First-principles data

* hafnium zirconium niobium oxide Hf2ZrNbO8 (Amm2), neutral vacant Hf site, 24-atom cell, from the pure elements: DFT (PBEsol) ΔEf 9.17 eV
* InGa2PAs2 (P3m1), (11-20) surface plane, 4.0 Å film: DFT (PBEsol) ionisation energy 5.34 eV
* molybdenum ruthenium phosphide MoRuP (P-62m), (10-10) surface plane, 5.2 Å film: DFT (PBE) mean nearest-neighbour distance 2.385 Å, film thickness (nucleus to nucleus) 3.752 Å, shortest interatomic distance 2.304 Å
* Sr2CN2Cl2 (C2/m), (010) surface plane, 8.5 Å film: revPBE+D3(BJ) theoretical lowest direct bandgap 3.344 eV
* RbMo3Te3 (P63/m), (0001) surface, 11.4 Å film: PET-OMAD-S (machine-learned potential) surface energy σ 0.76 J m-2
* Y6TaNbO14 (C2/m): DFT (PBEsol) mh* (harmonic average over directions) 1.761 m_0
* Al4SeS3 (P3m1), neutral vacant Al site (site 3 of 4), 32-atom cell: DFT-LDA (remark: doubtful) net spin magnetic moment per cell 0.071 μ_B, maximum spin magnetic moment on a single atom 0.006 μ_B
* Ge5SSeTe3 (Cm), (010) surface plane, 6.2 Å film: DFT-LDA (remark: doubtful: it includes the strain energy of another functional's geometry) surface energy σ 0.50 J m-2
* silver copper aluminum oxide AgCuAl2O4 (P-6m2), (11-20) surface plane, 4.4 Å film: vdW-DF-cx ionisation energy 4.78 eV
* Mn-Fe compound MnFe6 (C2/m), (001) surface plane, 5.6 Å film: DFT (PBE) DOS within ~0.2 eV of EF 1.722 states/eV per atom, spin polarization ratio near the Fermi energy -21.48 %, maximum spin magnetic moment on a single atom 2.789 μ_B
* Cu-Au compound CuAu7 (Fm-3m), Ni-for-Au substitution (next to 12 Au), 3.57% Ni: DFT (PBE) lattice parameter a 8.181 Å, average distance from the dopant site to its 12 nearest neighbors 2.839 Å, relative variation of the volume per atom -1.207 %
* CSi3 (R3m), (11-20) surface, 10.0 Å film: DFT (PBEsol) surface energy σ 0.97 J m-2
* nickel oxide NiO (Fm-3m), (001) surface plane, 8.2 Å film: rigid-ion Morse (force field) surface energy σ 1.11 J m-2
* Ge3Si3N8 (P31c): SevenNet-l3i5 (machine-learned potential) compression modulus 182 GPa
* copper tin oxide CuSn3O4 (Pmm2), free-standing 2D crystal, 2 layers: PBE+D3+U DOS within ~0.2 eV of EF 0.227 states/eV per atom
* Y2Lu2O3S3 (Pm): r2SCAN meta-GGA (remark: doubtful: it includes the strain energy of another functional's geometry) enthalpy of formation -3.07 eV per atom